Compound; Case; Functional; Remark; Average binding energy per atom of the supported cluster, free-atom reference (positive = bound) [eV]
Mn_3 on H-terminated Si(100)-(2×1), one H per dimer atom; lowest-energy configuration found, surface reaction allowed; DFT-PBEsol; "the same calculation in r2SCAN+rVV10 missed its lab check; it reacts with the surface, and a lower structure may well be missing"; 3.15
5-atom platinum cluster on the bare (110) surface of rutile TiO2; minimum-energy configuration found, non-reacted with the surface; DFT-PBEsol; "the same calculation in r2SCAN+rVV10 missed its lab check; the program warned about an electronic state; depends on the slab's thickness"; 4.52